Simulation summary

Formula, Symmetry, Case, Method, Remark, Result
c-C(CH3)CH2CH2CHCHCH/Mo(110), -, -, detailed balance with unit sticking on rev-vdW-DF2, this method missed its lab check on binding energies, log10 of the rate constant for desorption in s⁻¹ at 200 °C -9.5; log10 of the rate constant for desorption in s⁻¹ at 300 °C -4.5; log10 of the rate constant for desorption in s⁻¹ at 400 °C -1.1
reaction of adsorbed Mo(NH)I4 with adsorbed H to produce adsorbed Mo(NH)I3 and HI on the Mo/N-terminated (001) surface of β-Mo2N, -, -, optB88-vdW//rev-vdW-DF2, "this method puts whole depositions too far uphill; a pose with a barely broken bond is lower; close to its periodic image, so may depend on the cell's size; the program warned about an electronic state", reaction energy with each species adsorbed separately 1.04 eV
amorphous-phase Si2N2O, -, "reaction Si-O + H2 → Si-H + H-O of one molecule with one Si-O bond, lowest found in a search over such bonds", r2SCAN on r2SCAN+rVV10 geometries, "barely checked against measurements; a learned potential made the glass; probably about 0.2 eV too low, to judge by coupled cluster on molecules; the attacked bond doesn't fully break", barrier height ΔE‡ relative to the infinitely separated molecule and glass 1.70 eV
second intermediate in the aqueous cleavage of the Ge-Ge bond of Ge(SiH3)2(OH)-GeH3 (a cluster model of SiGe) by HF2⁻, -, "3 further explicit waters, etchant at 1 mol/L, direct path with no adduct; at this point: with the bond broken and a new group on the center", ωB97M-V/SMD//B3LYP-D4, -, intrinsic atomic orbital (IAO) charge on the Ge center 0.92 e; IAO partial charge of the leaving germanium atom -0.33 e
O vacancy plus added NH near the interface between amorphous HfO2 and the amorphous InGaZn4O7 beneath it, -, 0.2 Å into the amorphous HfO2 from interface 1, HISS, one site in one model; the defect moves or rebonds away from this site; a lower structure may be missing; includes a wider rearrangement of the stack; not checked against measurements, "E_bind (>0 = bound) relative to free NH•, charge +2 before and after 0.70 eV"
an isolated pair of neutral Nb and Sb atoms, -, "lowest electronic state found, the interaction energy over the bare nuclei's repulsion", scalar-relativistic r2SCAN, not checked against measurements, screening function at an interatomic distance of 1.4 Å 0.00233; screening function at an interatomic distance of 1.5 Å 0.00164; screening function at an interatomic distance of 1.6 Å 0.00113; screening function at an interatomic distance of 1.8 Å 0.000474; screening function at an interatomic distance of 2 Å 9.3e-05; screening function at an interatomic distance of 2.2 Å -0.000107
polar orthorhombic ZrO2 (space group 29) with cation-site Gd at 6.25% and compensating O vacancies on 1.56% of the O sublattice, -, "(111) film at +1% biaxial strain, one quasi-random Zr30Gd2O63 cell, single domain, axis 1 the long one and 3 along the polarization as counted from fluorite", DFT-LDA, not checked against measurements, second-order elastic constant C44 70 GPa; second-order elastic constant C55 67 GPa; second-order elastic constant C66 104 GPa
C, Fd-3m, "slip by 1/2[1-10] on (111), in the shuffle set, with 2×10²⁰ free holes per cm³", PBEsol on r2SCAN geometries, not checked against measurements, γus (normal relaxation only) 9655 mJ/m²
"shorted SrRuO3(001)/BaTiO3(001)/SrRuO3(001) MFM stack (tetragonal P4mm ferroelectric, RuO2 electrode termination)", -, "17 cation planes thick, ending in BaO, cubic perovskite SrRuO3 strained to fit the film, abrupt single-domain model, with Pb in place of all the outermost cations at its top interface, polarized toward the top interface, planes counted from the interface that the polarization points away from", r2SCAN+rVV10, not checked against measurements, cation–anion polar displacement along the film normal in cation plane 7 0.07 angstrom; cation–anion polar displacement along the film normal in cation plane 8 0.09 angstrom; cation–anion polar displacement along the film normal in cation plane 9 0.07 angstrom; cation–anion polar displacement along the film normal in cation plane 10 0.09 angstrom; cation–anion polar displacement along the film normal in cation plane 11 0.07 angstrom; cation–anion polar displacement along the film normal in cation plane 12 0.09 angstrom
substitutional N at the O site in a-InGaZnO with In:Ga:Zn = 1:1:2, -, "at an O site originally bonded to Zn at 1.97 Å, In at 2.12 Å, In at 2.17 Å, In at 2.30 Å", DFT (r2SCAN), "a learned potential made the glass; not checked against measurements, and a related check on crystals missed; one site in one model", (+1/-1) level relative to the valence band maximum 0.59 eV
H-passivated Si(100)-2×1 with each dimer atom bonded to one H, -, "reaction Si-H* + HfCp2Cl2 → Si-Hf(C5H5)Cl2* + CpH (HfCp2Cl2 = dichlorobis(cyclopentadienyl)hafnium), 1.18 nm² cell, gas at 10 Pa", transition-state theory on rev-vdW-DF2//r2SCAN+rVV10, this method missed its lab check on sticking probabilities; with estimated vibrations, "lg(k/s⁻¹) for the reaction starting from the adsorbed state, 250 °C -6.9"
polar orthorhombic HfO2 (space group 29) with cation-site Nd at 12.5% and compensating O vacancies on 3.12% of the O sublattice, -, "stress-free, one quasi-random Hf28Nd4O62 cell, uniform polarization reversal with oxygen crossing the cation planes, through Pbcm", DFT (r2SCAN), not checked against measurements; the polar phase is strongly distorted; includes an atom's hop to another site, "energy barrier for polarization reversal 195.1 meV per formula unit; energy difference between the reversed and initial states at fixed dopant positions 25.4 meV per formula unit; ½ΔP on switching, c-axis component 75.2 μC cm⁻²"
amorphous In-Ga-Zn oxide (In:Ga:Zn = 2:3:1), -, "Ga atom (neighbours O at 1.83, 1.85 and 1.93 Å; nearest metal Ga at 2.89 Å; 1.81 Å from the defect) with the most spin in its sphere at an O vacancy holding one H (charge 0; as H on metal; the missing O was bonded to 1 In and 2 Ga; nearest metals Ga at 1.8 Å, Ga at 1.9 Å, In at 2.2 Å, Ga at 3.5 Å and Ga at 3.8 Å)", LAK on r2SCAN geometries, a learned potential made the glass; this form is never the stable one in HSE06, site-projected s spin magnetisation (PAW sphere) 0.077 electrons; spin-up minus spin-down p occupancy of the atom's PAW sphere 0.086 electrons; d spin density integrated over the atom's PAW sphere 0.008 electrons
vacuum-separated HfO2 (101) slab containing 6 cation planes and constructed from the tetragonal structure (space group P42/nmc), -, "indexed on a 3.6 × 3.6 × 5.2 Å cell, bare, doped with 2 Gd for Hf and 1 O vacancy per 45 Å² cell, dopants in the second cation layer", PBEsol on r2SCAN+rVV10 geometries, the same calculation in r2SCAN+rVV10 missed its lab check; the doped film is only metastable; the doped film is only metastable with the dopants in the middle, seg. energy w.r.t. mid-slab (favorable if negative) -0.474 eV per Gd
Ga-Zn-O in the amorphous phase (Ga:Zn at. ratio 2:1), -, "O atom (neighbours Ga at 1.79 Å (which has 4 O), Ga at 1.82 Å (5 O); 3.53 Å from the defect) at an O vacancy holding one H (charge -1; as H on metal; the missing O was bonded to 2 Ga and 2 Zn; nearest metals Ga at 1.1 Å, Ga at 1.7 Å, Zn at 2.5 Å, Ga at 3.2 Å and Zn at 3.4 Å)", DFT (r2SCAN), "not checked against measurements; a learned potential made the glass; metals trap two of the electrons, and in HSE06 such forms are almost never as stable as charge +1; includes a lasting rearrangement of the glass; without the cell's charged background, about 0.2 eV higher per unit of positive charge; with the core hole its sign may differ", "initial-state O 1s core-level shift (CLS) from the mean O binding energy in the defect-free film -0.98 eV; O 1s binding energy shift without final-state effects, relative to the same atom in the absence of the defect -0.75 eV"
α-Al2O3, R-3c, "Au-for-Al substitution (Au_Al), charge -2, Au relaxed off the site, no free-carrier scattering, 1e20 defects/cm³", HSE06 (partly with r2SCAN force constants) + T-matrix and Boltzmann transport, the same calculation in r2SCAN missed its lab check on dopants that give free carriers, average defect scattering rate of 2 THz phonons from mass contrast alone 5.5 ns⁻¹; average defect scattering rate of 3 THz phonons from mass contrast alone 110 ns⁻¹; average defect scattering rate of 4 THz phonons from mass contrast alone 530 ns⁻¹; average defect scattering rate of 6 THz phonons from mass contrast alone 78 ns⁻¹; average defect scattering rate of 8 THz phonons from mass contrast alone 68 ns⁻¹; average defect scattering rate of 12 THz phonons from mass contrast alone 42 ns⁻¹
bare W(110) slab, -, "tetrakis(dimethylamido)hafnium adsorbed on a full inhibitor layer of butanoic acid (bound by nPrCOOH → C4H7O* + O* + ½ H2; 4.0 per nm²), less one molecule per cell,, 1.48 nm² cell, gas at 10 Pa", transition-state theory on optB88-vdW//r2SCAN+rVV10, not checked against measurements; with estimated vibrations, "lg θeq for molecular adsorption at 250 °C, with no reactions considered -1.5"
the reaction Co(iPr-amd)2* → Co(CH3CH(CH2)NC(CH3)NCH(CH3)CH3)(iPr-amd)* + H* on Al/Co-terminated CoAl(110), -, "iPr-amd: N,N'-diisopropylacetamidinate", RPBE//rev-vdW-DF2, "the program warned about an electronic state; may be bound too weakly, as this method favours another spin; the reactant is unbound in this method, so this means little", transition-state energy relative to the adsorbed reactant 1.42 eV
β-Ga2O3, C2/m, "C in an interstitial position (C_i), charge +2, C1 symmetry, local vibrational mode: the 3rd highest of 3", DFT (r2SCAN), may lie within the host's longitudinal optical band, mode kinetic energy fraction on O at 1.31 Å from the defect's C 0.32; mode kinetic energy fraction on O at 1.26 Å from the defect's C 0.31; KE(defect C)/KE(mode) 0.16; fractional contribution to the mode kinetic energy from an O atom in the neighbourhood of the defect 0.08
gaseous Zr(MeCp)Me⁻, -, "quartet, anion of: methyl(methylcyclopentadienyl)zirconium", B2GP-PLYP-D3(BJ)//ωB97X-D3(BJ), a ground state's spin is unsure, E_elec(S = 1/2) − E_elec(S = 3/2) 0.05 eV
atom of sulfur replacing aluminum at the coincidence interface joining the (110) face of NiAl to the (0001) face of ruthenium, -, "one solute atom per 0.93 nm², matched at 8:15 surface cells, rotated by 30°, Ru strained by -0.2% and -2.2%", DFT (PBEsol), "the same calculation in r2SCAN missed its lab check; an idealized interface, with no sites tried inside the Ru; the conductor would break within itself first", "Δ(2γ_int) per solute atom in the Rice-Wang model, solute on the NiAl fracture surface (negative = embrittling) -0.74 eV"
reaction TiCp(NH)* + H* → Ti(NH)* + CpH* on N/Ti-terminated TiN(100), -, -, harmonic transition-state theory on rev-vdW-DF2, "this method missed its lab check on barriers; only an estimate, as no saddle converged", "log10 of the forward rate constant in s⁻¹ at 200 °C, per site at unit coverages -11.2; log10 of the forward rate constant in s⁻¹ at 300 °C, per site at unit coverages -6.8; log10 of the forward rate constant in s⁻¹ at 400 °C, per site at unit coverages -3.7; log10 of the backward rate constant in site⁻¹ s⁻¹ at 300 °C and unit coverages 11.8"
TiO2 (rutile), -, "(110) film strained 50% of the way to the lattice of WO2, space group Imma", DFT (PBEsol), not checked against measurements, E(strained) − E(stress-free) 44.7 meV per formula unit; in-plane stress (σxx + σyy)/2 (tensile positive) -2.7 GPa; in-plane epitaxial strain applied through basal lattice constant a (positive for tension) 3.23 %; imposed in-plane lattice strain via the c-axis length (+ = tensile) -2.90 %
anatase-phase TiO2/SiO2 superlattice with (001) interfaces, -, "2 and 2 cation planes in turn, stress-free, space group P21/m, the ideal anatase cell's axes a ≤ b, single domain at 0 K and fixed strain", r2SCAN+rVV10 with PBEsol's Born charges and ε∞, this method missed its lab check, "dielectric constant perpendicular to the layers from a finite difference between ±1 MV/cm 10.6; induced polarization perpendicular to the layers at E = 1 MV/cm 0.85 μC cm⁻²; Wst (1 MV/cm, E ⊥ layers) 0.42 J/cm³"